First-principles data

optB88-vdW gives Hf$_{3}$Al$_{3}$C$_{5}$ [P6$_{3}$/mmc, no. 194] a DOS within ~0.4 eV of E$_{F}$ of 0.082 states/eV per atom.